Computed values

Formula; Symmetry; System; experiment; Theory; Remark; Formation energy [eV atom⁻¹]
Sc4YN5; R-3m, no. 166; -; -; PBE; doubtful: it includes the strain energy of another functional's geometry; -1.9
GaAl2BN4; Cm, no. 8; -; -; PBE+D3; doubtful: it includes the strain energy of another functional's geometry; -0.7
Pd2FeNiO4; C2/m, no. 12; -; -; PBE; -; -0.8
Zr2SiN4; Pm, no. 6; -; -; PBEsol; -; -1.2
Ga3AlO6; Cm; -; -; PW91; doubtful: it includes the strain energy of another functional's geometry; -2.1
ordered Hg0.25Cd0.75S0.75Te0.25; Cm, no. 8; -; -; PBEsol; -; -0.5
Eu6Ag6As17; I-43m, no. 217; -; -; PBE+U; -; -0.4
Ta3Zr2C3Si2; R3m; -; -; PBEsol; -; -0.6
CdCrMnO4; C2/c; -; -; PBEsol; -; -1.7
WMo3Se8; P-6m2; -; -; rVV10; -; -0.6
KLiWCl6; F-43m; -; -; SevenNet-0 (machine-learned potential); -; -1.3
Cr2CO; R-3m, no. 166; -; -; LDA; not the ground state; -0.7
VOSe; Cmmm; -; -; PBEsol; -; -1.4
CsCoCl3; R-3m, no. 166; -; -; WC; "not the ground state; doubtful: it includes the strain energy of another functional's geometry"; -1.2
BaHfFe2Si2; P4mm; -; -; SevenNet-0 (machine-learned potential); -; -0.4
Na2SrSnO4; P-6m2, no. 187; -; -; PBE+D3(BJ); doubtful: it includes the strain energy of another functional's geometry; -1.9
zinc-blende AlP; F-43m; -; formation enthalpy = -39.8 kcal/mol, or -0.863 eV/atom (298 K); PBEsol; -; -0.6
SnGe2O6; C222, no. 21; -; -; LDA; -; -1.7
L10 NiPt; -; ferromagnetic order; Pt0.5Ni0.5 (alloy, Fm-3m): formation enthalpy = -9.264 kJ/mol (298 K, solid solution, from solid Pt and Ni); PBEsol; -; -0.1
PbGe5C2; P3m1, no. 156; -; -; optB86b-vdW; doubtful: it includes the strain energy of another functional's geometry; 0.4
GaP; P6_3/mmc, no. 194; -; GaP (sphalerite, F-43m): formation enthalpy = -24.4 kcal/mol, or -0.529 eV/atom (298 K, dissociation pressure); LDA; -; 0.0
K2AuF4; C2/m, no. 12; -; -; r2SCAN; doubtful: it includes the strain energy of another functional's geometry; -2.1
Ba2BiTaO6; P4/mmm, no. 123; -; -; r2SCAN; doubtful: it includes the strain energy of another functional's geometry; -2.6
InGa3Al2N6; Cm, no. 8; -; -; WC; doubtful: it includes the strain energy of another functional's geometry; -0.7
ordered NiGe0.625Si0.375; Pm, no. 6; -; -; PBE; -; -0.4
ordered Mg0.5Zn0.5Cl2; C2/m, no. 12; -; -; LDA; doubtful: it includes the strain energy of another functional's geometry; -1.7
NaAgPdH4; P42/mmc; -; -; PBE; -; 0.0
B6P; R-3m, no. 166; -; "formation enthalpy = -129.7 kJ/mol, or -0.19204 eV/atom (298 K, from white phosphorus; uncertainty up to 25 kcal/mol; assumed Debye temperature used, vapour equilibrium)"; RPBE+D3; -; -0.3
normal spinel MgGa2O4; -; -; -; SevenNet-l3i5 (machine-learned potential); -; -2.1
HfMoO5; I4mm, no. 107; -; -; LAK; doubtful: it includes the strain energy of another functional's geometry; -2.7
CuAlF4; Cmmm; -; -; LDA; -; -2.8
WSn2; P6_422, no. 181; -; -; PBE; -; 0.5